Sn2PbO6 (No. 60) | HSE06 | calculated electronic band gap: 1.86 eV
Ni3Fe4 (No. 2), (02-1) facet | r²SCAN | electron work function: 4.91 eV
Zn2HgCs2SiTe6 (No. 15) | r²SCAN+rVV10 | cell volume per atom: 36.2 Å³/atom
Fe2BaN2 (No. 15), temperature: 300 | Boltzmann equation in PET-OMat, on a structure that the potential relaxed and DFT didn't | average phonon thermal conductivity at room temperature from Boltzmann transport with an ML potential: 3.18 W/m·K | lattice thermal conductivity along the most conductive direction at room temperature from the Boltzmann transport equation with a machine-learned potential: 3.45 W/m·K | phonon thermal conductivity κ_ph in the direction where it is lowest, from the Boltzmann equation with an ML potential at room temperature: 2.79 W/m·K | κ_L anisotropy (max/min) at room temperature from the phonon BTE with an ML potential: 1.24 | average lattice thermal conductivity without isotope scattering at room temperature from the Boltzmann transport equation with a machine-learned interatomic potential: 3.19 W/m·K | avg. phonon linewidth/frequency (300 K, BTE, ML potential): 2.26 %
NiBe2O3 (No. 115) | r²SCAN | lattice thermal conductivity along the most conductive direction at room temperature (BTE, r2SCAN): 136.79 W/m·K
CuCo4Nb3Ti2Ge5 (No. 119) | r²SCAN | cell volume per atom: 15.1 Å³/atom
Sb2O3 (No. 45) | LDA, an upper bound | polar well depth: 92.6 meV per atom | energy barrier for polarization reversal: 92.6 meV per atom
Cu3TaTe4 (P-43m), temperature: 900, bands: hse06, carriers: electrons, doping: 19 | AMSET without the carriers' screening of phonons (r²SCAN's bands fitted to HSE06's, with spin-orbit coupling) | electron mobility at 900 K (AMSET): 30 cm2/V·s | electron mobility μ_e at 900 K along the second-highest-mobility axis (AMSET): 30 cm2/V·s | ratio of POP to total scattering rate for electrons in the pristine crystal at T = 900 K: 74 % | inverse electron lifetime due to polar phonons in the impurity-free crystal at 900 K: 30.5 per ps | μ_n from AMSET at 900 K and 10¹⁹ electrons/cm³: 19 cm2/V·s | electron conductivity σ_n at 900 K (10¹⁹ electrons/cm³, AMSET): 31 S/cm
WY2O6 (No. 150), gap: HSE06, wavelength: 193, period: 100, width: 30, height: 150 | Meep, on r²SCAN with the gap of HSE06 | extinction ratio of the wire grid at 193 nm: 34.1 dB | wire-grid transmittance T at λ = 193 nm: 27 %
Ti4Ag2O9 (No. 165) | HSE06 | calculated electronic band gap: 3.41 eV
Ca2BiScGe2O9 (P21/c) | r²SCAN | magnetization M: 0.00 μB/atom
MoLuO3 (No. 62) | r²SCAN+U | maximum local magnetic moment: 1.66 Bohr magnetons | saturation magnetization: 0.00 T | E(lowest non-FM order) − E(FM): -52 meV per magnetic atom